First-principles data

CoNiO4, sheet, +2% uniaxial strain along a shortest lattice vector, other dimensions held by DFT-PBE → density of states within about 0.2 eV of the Fermi energy 0.429 states/eV per atom, spin polarization ratio near the Fermi energy -92.35 %, highest spin moment of any atom 0.765 μ_B